Within r2SCAN meta-GGA, τ-MnAl is found to have a percent a-axis strain at 1% volumetric strain of 0.25 and a % change in c per 1% change in cell volume of 0.51.

Within r2SCAN meta-GGA, ZrIn$_{2}$ (I4$_{1}$/amd) is found to have a percent a-axis strain at 1% volumetric strain of 0.33 and a % change in c per 1% change in cell volume of 0.35.

Within r2SCAN meta-GGA, SnNb2O6 (C2/c) is found to have a percent a-axis strain at 1% volumetric strain of 0.37, a percent change in lattice parameter b per 1% change in volume of 0.21 and a % change in c per 1% change in cell volume of 0.43.

α-Mg$_{2}$GeO$_{4}$ was studied in r2SCAN meta-GGA, where its percent a-axis strain at 1% volumetric strain equals 0.43, its percent change in lattice parameter b per 1% change in volume equals 0.36 and its % change in c per 1% change in cell volume equals 0.21.

BaLa$_{2}$O$_{4}$ (Pnma) was studied in r2SCAN meta-GGA, where its percent a-axis strain at 1% volumetric strain equals 0.58, its percent change in lattice parameter b per 1% change in volume equals 0.07 and its % change in c per 1% change in cell volume equals 0.34.

Mg$_{2}$(SeO$_{3}$)F$_{2}$ (Pnma) was studied in r2SCAN meta-GGA, where its percent a-axis strain at 1% volumetric strain equals 0.33, its percent change in lattice parameter b per 1% change in volume equals 0.22 and its % change in c per 1% change in cell volume equals 0.45.

Within r2SCAN+rVV10, leiteite (ZnAs$_{2}$O$_{4}$) is found to have a percent a-axis strain at 1% volumetric strain of 0.25, a percent change in lattice parameter b per 1% change in volume of 0.32 and a % change in c per 1% change in cell volume of 0.42.

AgZnScF$_{6}$ (P$\bar{3}$1c) was studied in r2SCAN meta-GGA, where its percent a-axis strain at 1% volumetric strain equals 0.04 and its % change in c per 1% change in cell volume equals 0.91.

Within r2SCAN meta-GGA, LaNiIn (P$\bar{6}$2m) is found to have a percent a-axis strain at 1% volumetric strain of 0.38 and a % change in c per 1% change in cell volume of 0.23.

Ba3Fe3TaSi2O14 (P321) was studied in r2SCAN+U, where its percent a-axis strain at 1% volumetric strain equals 0.39 and its % change in c per 1% change in cell volume equals 0.21.

Li$_{2}$TaNbO$_{6}$ (R3) was studied in r2SCAN meta-GGA, where its percent a-axis strain at 1% volumetric strain equals 0.37 and its % change in c per 1% change in cell volume equals 0.25.

WSi$_{2}$O$_{6}$ (C2/c) was studied in r2SCAN+U, where its percent a-axis strain at 1% volumetric strain equals 0.34, its percent change in lattice parameter b per 1% change in volume equals 0.33 and its % change in c per 1% change in cell volume equals 0.28.

Sr$_{3}$MoO$_{6}$ (P2$_{1}$/c) was studied in r2SCAN meta-GGA, where its percent a-axis strain at 1% volumetric strain equals 0.32, its percent change in lattice parameter b per 1% change in volume equals 0.30 and its % change in c per 1% change in cell volume equals 0.33.

BiF$_{3}$ (P$\bar{3}$c1) was studied in r2SCAN meta-GGA, where its percent a-axis strain at 1% volumetric strain equals 0.35 and its % change in c per 1% change in cell volume equals 0.30.

SnB$_{2}$O$_{3}$F$_{2}$ (P31m) was studied in r2SCAN+rVV10, where its percent a-axis strain at 1% volumetric strain equals 0.13 and its % change in c per 1% change in cell volume equals 0.75.

Within r2SCAN meta-GGA, barylite-1O (BaBe$_{2}$Si$_{2}$O$_{7}$) is found to have a percent a-axis strain at 1% volumetric strain of 0.37, a percent change in lattice parameter b per 1% change in volume of 0.29 and a % change in c per 1% change in cell volume of 0.34.